DFT results

- Si (space group Fd-3m), Mg on Si's site at the 30° Shockley partial, Burgers vector 1/6⟨112⟩, line along ⟨110⟩, glide plane (111), core structure: glide set, with its core atoms paired along the line, one defect per 15.4 Å of line: DFT (r2SCAN) (remark: this method missed its lab check) segregation energy from the bulk (charge state -1) to the dislocation core (charge state 0), Fermi level at mid-gap, sign chosen so that positive means attraction 0.99 eV, dislocation binding energy of the defect with charge 0, positive if attractive 1.11 eV, dislocation binding energy of the defect with charge -1, positive if attractive 0.94 eV, dislocation binding energy of the defect with charge -2, positive if attractive 0.75 eV